{"compound": "Ca3MgAsSe2Cl", "space_group": "Immm", "method": "WC", "remark": "doubtful: it includes the strain energy of another functional's geometry", "mixing enthalpy with respect to I4/mmm Ca4AsSe2Cl and I4/mmm Mg4AsSe2Cl [meV/atom]": 27.68}